First-principles data

At the r2SCAN level, a substitutional O impurity at the P site (OP) in B$_{3}$P$_{2}$N (Cmc2$_{1}$) (on 1 of 16 sublattice sites) shows a total magnetic moment per cell of 1 μ_B and a maximum local spin moment of 0.160 μ_B.

At the r2SCAN+rVV10 level, a neutral Fe vacancy in rhombohedral BiFeO3 (R3c) (30-atom cell, from the pure elements) (remark: doubtful: it includes the strain energy of another functional's geometry) shows an energy of formation of 5.3 eV.

At the PET-OMat-S (machine-learned potential) level, the (001) surface of RuCoNi (P21/m) (12.3 Å film) shows a specific surface energy of 2.3 J/m².

According to rev-vdW-DF2, a sheet of Ge2SSe (Pmc21) (2 layers) (remark: doubtful) has a cleavage energy of 0.5 J/m².

According to PBEsol, the (100) face of vanadium dioxide(R) (film thickness 6.8 Å) (remark: doubtful: differences from other cells or methods may come from unequal k-meshes, smearings or other settings) has a maximum local spin moment of 1.126 μ_B.

According to PBE+D3(BJ), a substitutional Ge impurity at the Ga site (GeGa) (next to 1 Ga and 3 S) in Ga$_{3}$InSe$_{3}$S (P3m1) (on 1 of 12 sublattice sites) (remark: doubtful: the moment doesn't fit the electron count, so bands are partly filled on this k-mesh) has a calculated energy gap between occupied and unoccupied states of 0.000 eV.

At the MACE-MPA-0 (machine-learned potential) level, a neutral N monovacancy (VN) (site 2 of 4) in NbTa$_{2}$N$_{3}$ (Pmm2) (24-site supercell, all Δμ = 0 relative to the elemental phases) shows an energy of formation of 2.2 eV.

At the PBE level, a sheet of In3Ga5Se8 (remark: doubtful: it includes the strain energy of another functional's geometry) shows a mixing energy relative to isostructural InSe and GaSe sheets of 14.71 meV per atom.

According to PBE, a substitutional Sn impurity at the In site (SnIn) (next to 3 As and 1 Sb) in CuPt-ordered InAs$_{0.5}$Sb$_{0.5}$ (on 1 of 14 sublattice sites) has a DOS near E$_{F}$ (about ±0.4 eV) of 0.105 states/eV per atom.

According to rVV10, a sheet of PbSnSe2Te (R3m) (1 layer) has a cleavage energy of 0.5 J/m².

According to PBE, neutral antisite Se on the Sb sublattice (SeSb) (site 1 of 2) in a sheet of GeSb$_{2}$SeTe$_{3}$ (28 atoms per supercell) has a geometric thickness (center to center of the outermost atoms) of 10.92 Å, an average outward relaxation of the first-neighbor shell around the defect of 0.093 Å and a maximum change in position of a host atom of 0.182 Å.

According to PBEsol, the (110) face of beta-thorium tetrachloride (film thickness 17.9 Å) has an electron affinity (EA) of 4.5 eV.